Mg single atom on pristine 2D hexagonal bilayer SiO$_{2}$, free-standing, at the transition state for passing through; r2SCAN+rVV10; normal distance to the central plane of the 2D layer: 1.88 Å; net Bader charge of Mg: 0.61 e; Hirshfeld moment on Mg: 0.00 Bohr magnetons; total magnetic moment: 0 Bohr magnetons; nearest-neighbor Mg–O distance: 2.67 Å; nearest-neighbor Mg–Si distance: 3.08 Å
Si(110) with one H on every top Si atom after H→Br exchange of 4.8 per nm², removal of one surface atom as SiBr2(g), 1.25 nm² cell; RPBE//r2SCAN+rVV10 (remark: not checked against measurements; an upper bound); E$_{rem}$, lowest value among the sites found, any ligands sourced from the surface: 3.43 eV
β-gallium sesquioxide, H$_{\mathrm{i}}$-H$_{\mathrm{i}}$, charge 0, Cs symmetry, local vibrational mode: the highest of 4, mainly a stretch of H-H; PBEsol at r2SCAN's lattice (remark: the structure may be metastable in r2SCAN); ν$_{harm}$: 4081 1/cm
gas-phase dissociation EtCHO⁺ → CH3CH2CO⁺ + H, parent molecule: propanal; ωB97M-V//ωB97X-D3(BJ) (remark: not checked against measurements); 0 K dissociation energy: 0.65 eV
an O vacancy in amorphous In2O3, 180-atom sample no. 1; HISS (remark: a learned potential made the glass; not checked against measurements); (+2/0) charge transition level below the conduction band minimum, between the most stable site of each charge state: -0.42 eV
O substituting for S beside an empty S site in the other S sublayer of an unsupported 2H-MoS$_{2}$ monolayer; rev-vdW-DF2 (remark: such values missed their lab check); (+1/0) charge transition level above the VBM: -0.21 eV; (+1/0) charge transition level below the CBM: 1.94 eV; (+1/0) transition level referenced to vacuum: -6.37 eV; (0/-1) charge transition level above the VBM: 1.62 eV; (0/-1) charge transition level below the CBM: 0.11 eV; (0/-1) transition level referenced to vacuum: -4.54 eV
a-InZnO (In:Zn = 5:1), O atom (bonded to 5 In at 2.18 to 2.58 Å), defect-free, quenched sample 1; r2SCAN with semicore states (remark: such values missed their lab check; a learned potential made the glass); C_Q (e²qQ/h) of ¹⁷O: -1.78 MHz
β-trisilicon tetranitride, Rh$_{\mathrm{Si}}$, net spin 1 μB at charge 0 and 2 μB at charge -1; HSE (remark: such values missed their lab check); E(q = 0, R$_{eq}$ of q = -1) − E(q = 0, R$_{eq}$ of q = 0): 0.70 eV; dimensionless Huang–Rhys coupling constant S for the defect relaxing in charge state 0 from its charge -1 geometry: 12; effective phonon energy at charge 0, 0/-1 configuration coordinate: 47 meV; E(q = -1, R$_{eq}$ of q = 0) − E(q = -1, R$_{eq}$ of q = -1): 0.73 eV; dimensionless Huang–Rhys coupling constant S for the defect relaxing in charge state -1 from its charge 0 geometry: 13; effective phonon energy at charge -1, 0/-1 configuration coordinate: 47 meV
nickel disilicide [#225], Zn$_{\mathrm{Ni}}$; RPBE (remark: not checked against measurements); trace of the relaxation volume tensor: 12.1 Å³; biaxial strain coefficient of the formation energy, (001) plane, tensile strain positive: -60 meV/%; formation energy change per unit tensile strain under [100] uniaxial stress: -18 meV/%
bcc-Mo(110)/Cl/bcc-Mo(110) with an interfacial Cl areal density of 12.5 nm⁻², listed from the bottom up, close-packed rows parallel; r²SCAN (remark: an idealized interface); Bader net charge per nm² of interface, Cl: -7.8 e/nm²
butanal adsorbed on Co(0001), with a full layer of H in fcc hollows, coverage 1.19 per nm², intact; r2SCAN+rVV10 (remark: at best metastable, as a reacted form is lower in r2SCAN+rVV10); Bader charge on the adsorbate (net, positive for electron loss): -0.03 e; ΔΦ: -0.26 eV; size of the Hirshfeld-partitioned spin moment on the adsorbed species: 0.00 Bohr magnetons
Al2Lu [Fd-3m], randomly placed Lu atoms on Al sites, 5.9 per 100 lattice sites, or 9% of the Al sites, atoms at rest, averaged over directions; PBEsol + Kubo-Greenwood (remark: not checked against measurements); residual electrical resistivity: 125 uOhm cm; concentration-normalised residual resistivity of the defects: 21 μΩ cm per % of sites